According to PET-OMat-S (machine-learned potential), Cl2I4Rb2Ti in C2/m (remark: without LO-TO splitting) has a maximum zone-center phonon frequency (no LO-TO splitting) of 348 cm-1.
According to HSE06, HfMoPtS6 in P3m1 has a calculated bandgap of 0.00 eV.
At the SevenNet-0+D3(BJ) (machine-learned potential) level, strontium lead selenide (Sr3PbSe4) in P4/mmm (ε_biax = +0.5% in the (001) plane) shows an average volume per atom of 30.0 Å³ per atom.
At the HSE06 level, iridium nickel silicide (IrNiSi2) in Pmc21 shows a Debye temperature from elastic constants of 453.4 K.
According to PBEsol, TaMo2SiC4 in P3m1 has a mean density of states in a window of roughly ±0.2 eV centred on EF of 0.241 states/eV per atom, a polycrystalline shear modulus in the Voigt-Reuss-Hill approximation of 57.59 GPa, a Young's modulus (Voigt–Reuss–Hill average) of 158.9 GPa, a C11 of 321.0 GPa, a C13 of 167.2 GPa and a C33 of 253.0 GPa.
According to PET-OMat-S (machine-learned potential), K3Sc3Se5Te in Cm has a compression modulus of 38 GPa.
At the r2SCAN level, ScNi4Au in F-43m shows a mean density of states in a window of roughly ±0.2 eV centred on EF of 0.939 states/eV per atom.
According to PBEsol, B3N4Sb in P-4m2 has an average volume per atom of 8.1 Å³ per atom.
According to PBEsol, cesium potassium iodide (CsK2I3) in P-3m1 has a Debye temperature from elastic constants of 115.3 K.
According to r2SCAN, hafnium tin platinum sulfide (HfSn2PtS8) in C2/m (ε_biax = +1.5% in the (100) plane) has a ΔE vs. the undeformed cell of 2.247 meV atom⁻¹ and an average in-plane normal stress (+ tensile, − compressive) of 1.019 GPa.
At the HSE06 level, FeRuGa6 intermetallic in Pmn21 shows an average nearest-neighbor distance around Ru (CN = 9) of 2.528 Å.
At the r²SCAN+D3(BJ) level, Hf2S2Se4Sn in P3m1 (+2% strain applied along the [11-20] axis) shows an average transverse strain of -0.430 %.
According to SevenNet-0 (machine-learned potential), lithium bismuth fluoride (Li5BiF8) in C2/m has a lowest optical-branch frequency at the BZ center (negative for an imaginary mode) of -86.13 cm-1.
At the PET-OMAD-S+D3(BJ) (machine-learned potential) level, zinc sulfide (ZnS) in P3m1 ((10-10) biaxial strain, ε∥ = -1.5%, ε⊥ = 0) shows a lowest optical-branch frequency at the BZ center (negative for an imaginary mode) of 31.44 cm-1.
According to HSE06, barium bismuth oxide (Ba4Bi2O) in I4/mmm has a calculated bandgap of 1.07 eV.
At the LDA level, indium gallium aluminum selenide (In2GaAlSe4) in C2 shows an average volume per atom of 26.0 Å³ per atom.